{"formula": "CuNi2TeO6", "sg": "P1", "case": "at 600 K", "xc": "r2SCAN+U", "100 × F_cubic/F_harmonic at classical thermal displacements": 21, "100 × τ_4ph⁻¹/τ_total⁻¹ for heat-carrying modes": 11, "tunnelling contribution as a percentage of thermal conductivity": 11}
{"formula": "HfRuIrGa", "sg": "F-43m, cubic", "case": "temperature: 300 K", "xc": "DFT (r2SCAN)", "100 × F_cubic/F_harmonic at classical thermal displacements": 11, "100 × τ_4ph⁻¹/τ_total⁻¹ for heat-carrying modes": 9, "tunnelling contribution as a percentage of thermal conductivity": 1}
{"formula": "MnV2O6", "sg": "C2/c, monoclinic", "case": "temperature: 600 K", "xc": "r2SCAN+U", "100 × F_cubic/F_harmonic at classical thermal displacements": 23, "100 × τ_4ph⁻¹/τ_total⁻¹ for heat-carrying modes": 42, "tunnelling contribution as a percentage of thermal conductivity": 42}
{"formula": "θ-CuAl2", "sg": "I4/mcm", "case": "at 300 K", "xc": "DFT (r2SCAN)", "100 × F_cubic/F_harmonic at classical thermal displacements": 21, "100 × τ_4ph⁻¹/τ_total⁻¹ for heat-carrying modes": 7, "tunnelling contribution as a percentage of thermal conductivity": 4}